Calculated properties

PBEsol run on CoAl [Pm-3m], in uniaxial strain normal to (110), lateral lattice held (remark: not checked against measurements; in r2SCAN an instability sets in before the peak) finished: ideal strength under uniaxial strain (first maximum of the true stress) = 37.4 GPa, nominal tensile strain at the stress maximum = 24 %
PBEsol run on WC [P-6m2], WC-type structure, in uniaxial strain normal to (11-20), lateral lattice held (remark: not checked against measurements) finished: ideal strength under uniaxial strain (first maximum of the true stress) = 78.9 GPa, nominal tensile strain at the stress maximum = 27 %